Computed values

- PbSnSeTe [R3m], (11-20) facet, d_slab = 8.7 Å: HSE06@PBE ionization potential 4.80 eV
- MgGeO3 [C2/m], (100) facet, d_slab = 10.7 Å: LDA ionization potential 6.65 eV